alpha-Al2O3 [R-3c], complex of a carbon-for-oxygen substitution and a nitrogen-for-oxygen substitution by DFT-HSE06 (remark: another spin is within 0.1 eV) → net spin moment (charge +1) 2 μB
tau7-Fe2Al3Si3(0 1 0) slab, outermost layer Al, subsurface Fe4Al4Si6 by DFT-r2SCAN → surface energy 1.5 J/m2
Zr2CO(2 4 -1) slab [C2/c], outermost layer Zr2CO, subsurface Zr2CO by DFT-r2SCAN → outer atoms move out from slab middle (O) 0.03 Å, outer atoms move out from slab middle (C) 0.08 Å
Sr(H2PO2)2 [C2/c] by r2SCAN+rVV10 → exfoliation energy 11.7 meV/Å², exfoliation energy 18 meV/atom, layer ionisation energy 6.47 eV, layer electron affinity 0.49 eV
K6Si2O7 [P21/c], F on O's site, site 4e at 0.01 0.21 0.43, in the growth that favours it most by r2SCAN with HSE06 band edges → formation energy with Fermi level in mid gap 0.29 eV
Ca4InGe4(1 0 0) slab [C2/c], outermost layer half a plane of In, subsurface Ca by DFT-r2SCAN → work function 3.8 eV
SrAl2Sb2O7 [R32], oxygen monovacancy, 18f site, fractional coordinates -0.0, 0.61, 0.07 by DD-RSH-CAM (remark: further charges may be stable) → transition level above valence band (+2/+1) 2.60 eV, transition level below conduction band (+2/+1) 3.09 eV, transition level above valence band (+1/0) 2.67 eV, transition level below conduction band (+1/0) 3.01 eV
NaAuO2(1 0 0) slab [Cmcm], outermost layer NaAuO2, subsurface NaAuO2 by DFT-r2SCAN → filled surface states above valence top 0.53 eV, tensile surface stress averaged over directions -0.4 N/m
MgCdZn2Se4(1 1 0) slab [I-42m], outermost layer Zn2Se2, subsurface MgCdSe2, from the bulk band edges by r2SCAN+rVV10 → electron affinity 4.4 eV
Ce2O2Te(1 0 1) slab [I4/mmm], outermost layer half a plane of Te, subsurface O by DFT-r2SCAN → moment within spheres of topmost atoms (Ce) 0.93 μB
IrPTe [Pbca], S on P's site by r2SCAN with HSE06 band edges → zero phonon line (hole capture at charge 0) 1.28 eV, relaxation energy (hole capture at charge 0) 0.18 eV, mean phonon energy (hole capture at charge 0) 30 meV, lower bound on the Huang Rhys factor (hole capture at charge 0) 6.2, classical barrier to nonradiative capture (hole capture at charge 0) 1.61 eV, emission peak if radiative (hole capture at charge 0) 1.09 eV
BiCoO(AsO4) [P-1], (0 1 0) surface, outermost layer half a plane of O, subsurface Co, from the bulk band edges by r2SCAN+U → electron affinity 3.5 eV
AcCl3 [P6_3/m], interstitial chlorine, defect formation energy minimized over growth conditions by r2SCAN+rVV10 with HSE06 band edges (remark: further charges may be stable) → formation energy with Fermi level at valence band top (charge +1) 0.54 eV, formation energy with Fermi level at valence band top (charge 0) 2.42 eV, formation energy with Fermi level at valence band top (charge -1) 5.58 eV
MgCdSi2P4 [I-4], Si on Mg's site by r2SCAN with HSE06 band edges → transition level above valence band (+2/+1) 1.25 eV, transition level below conduction band (+2/+1) 0.86 eV, transition level above valence band (+1/0) 1.63 eV, transition level below conduction band (+1/0) 0.48 eV
β-Ga2O3 [C2/m], Cl on O's site next to Mg on Ga's site by DFT-HSE06 → binding energy (positive if they attract) (Fermi level at the host's own trapped hole's level) 0.19 eV, binding energy (positive if they attract) (Fermi level at mid-gap) 0.65 eV, binding energy (positive if they attract) (Fermi level at the conduction band's bottom) 0.65 eV, binding energy (positive if they attract) (between neutral defects) 4.05 eV
SrLaAuTe2S(1 3 0) slab [Cmcm], outermost layer Au, subsurface S, from the bulk band edges by r2SCAN+rVV10 → electron affinity 3.4 eV
rock salt LiI, lithium vacancy (V_Li) diffusion, 1- charge state by DFT-HSE06 → migration barrier (one hop, over the shortest distance, 4.26 Å) 0.21 eV
Bi4SeS5 [C2/m], selenium monovacancy, defect formation energy minimized over growth conditions by r2SCAN+rVV10 with HSE06 band edges (remark: further charges may be stable) → formation energy with Fermi level in mid gap 0.65 eV
PdSi3P4 [I-42m], (102) surface, ending in PdSi3P4 over PdSi3P4, from the bulk band edges by DFT-r2SCAN → electron affinity 4.9 eV
LaY3S6(1 0 0) slab [P2_1/m], outermost layer S, subsurface Y and S, from the bulk band edges by DFT-r2SCAN → ionization potential 5.3 eV
Sr2PdCu [R3m] by r2SCAN+rVV10 → exfoliation energy 44.0 meV/Å², exfoliation energy 180 meV/atom, layer states at Fermi level 0.45 per eV per atom, layer work function 2.83 eV, layer net moment 0.50 μB per formula unit
2H-AgAlO2, silicon-for-aluminum substitution by DD-RSH-CAM (remark: further charges may be stable) → transition level above valence band (+1/0) 3.46 eV, transition level below conduction band (+1/0) 0.07 eV
Li2In2SiSe6 [Cc], Si vacancy by DFT-HSE06 (remark: further charges may be stable) → transition level above valence band (+2/0) 0.99 eV, transition level below conduction band (+2/0) 1.46 eV, transition level above valence band (0/-2) 1.95 eV, transition level below conduction band (0/-2) 0.50 eV
BaMg(CO3)2 [R-3], hydrogen interstitial defect, defect formation energy minimized over growth conditions by r2SCAN with HSE06 band edges → formation energy with Fermi level in mid gap 1.82 eV